Computed values

According to r²SCAN+rVV10, monoclinic AgS2 (C2/m, No. 12) has a mean Bader basin volume V_Bader of Ag of 16.7 Å^3 and a mean Bader basin volume V_Bader of S of 23.0 Å^3.

At the r²SCAN+U level, rhombohedral NiO24P6Sb3 (R3, No. 146) shows a mean Bader basin volume V_Bader of Ni of 7.3 Å^3, a mean Bader basin volume V_Bader of Sb of 8.4 Å^3, a mean Bader basin volume V_Bader of P of 2.8 Å^3 and a mean Bader basin volume V_Bader of O of 15.6 Å^3.

At the DFT (r2SCAN) level, orthorhombic BCW3 (Cmcm, No. 63) shows a mean Bader basin volume V_Bader of W of 13.2 Å^3, a mean Bader basin volume V_Bader of B of 9.3 Å^3 and a mean Bader basin volume V_Bader of C of 9.3 Å^3.

According to DFT (r2SCAN), rhombohedral I6K2O18Zr (R-3, No. 148) has a mean Bader basin volume V_Bader of K of 20.1 Å^3, a mean Bader basin volume V_Bader of Zr of 10.1 Å^3, a mean Bader basin volume V_Bader of I of 16.8 Å^3 and a mean Bader basin volume V_Bader of O of 15.8 Å^3.

According to r²SCAN+U, rhombohedral La2NiO6Zn (R-3, No. 148) has a mean Bader basin volume V_Bader of La of 17.1 Å^3, a mean Bader basin volume V_Bader of Zn of 7.7 Å^3, a mean Bader basin volume V_Bader of Ni of 6.5 Å^3 and a mean Bader basin volume V_Bader of O of 11.1 Å^3.

At the r²SCAN+U level, trigonal CrMoO6W (P-31c, No. 163) shows a mean Bader basin volume V_Bader of Cr of 7.6 Å^3, a mean Bader basin volume V_Bader of W of 8.5 Å^3, a mean Bader basin volume V_Bader of Mo of 12.5 Å^3 and a mean Bader basin volume V_Bader of O of 11.9 Å^3.

According to r²SCAN+rVV10, monoclinic Te4Y3 (C2/m, No. 12) has a mean Bader basin volume V_Bader of Y of 16.6 Å^3 and a mean Bader basin volume V_Bader of Te of 44.3 Å^3.

At the DFT (r2SCAN) level, BaRhZn3 (Pm-3m) shows a mean Bader basin volume V_Bader of Ba of 27.8 Å^3, a mean Bader basin volume V_Bader of Rh of 23.4 Å^3 and a mean Bader basin volume V_Bader of Zn of 21.2 Å^3.